DFT results

[r2SCAN meta-GGA] Ce2MgSi2 (space group P4/mbm): volume = 24.0 Å³ per atom
[r2SCAN+U+rVV10] monoclinic CsTl2WCl8 (space group P2/m): volume = 30.8 Å³ per atom
[r2SCAN meta-GGA] hexagonal Nb4SnC2As (space group P-6m2): volume = 15.2 Å³ per atom
[r2SCAN+rVV10] monoclinic LiBiIn2Cl6 (space group P21/c): volume = 26.8 Å³ per atom